crystal; symmetry; theory; remark; net magnetic moment [μB per atom]
CCrNTi; #160; r2SCAN; not the ground state; 0.63